Calculated properties

r²SCAN+rVV10 run on amorphous Al2O3 with 7.2 F per nm², etch step HBr(g) → Br (on 1 Al) + H (on 1 O), with the surface's O-Al and O-Al parted (HBr splitting its H-Br bond, starting over Al and O), 1.11 nm² cell (remark: not checked against measurements; a surface atom is also pulled from its site; one patch of a glass that a learned potential made; the surface is metastable, as it has a lower form) finished: energy change on forming the product from the separated reactants = -1.14 eV
r²SCAN+rVV10 run on isolated Ag adatom at the A step of stepped Au(111) (square microfacet) finished: ΔE(terrace → step foot) = -0.665 eV
ωB97X-D3(BJ) run on the transition state of the gas-phase ligand exchange Ga(CH3)3 + BBr3 → Ga(CH3)2Br + BBr2CH3, singlet path finished: forming B–C bond length = 2.45 Å, Mayer bond order of the forming B-C bond = 0.27
DFT (r2SCAN) run on Cu (Fm-3m), Ir-C pair (Ir on Cu's site and interstitial C), 108-site supercell, 4.08 Å apart, sharing 1 host neighbour, C beside 6 Cu finished: shortest carbon-copper distance = 1.89 Å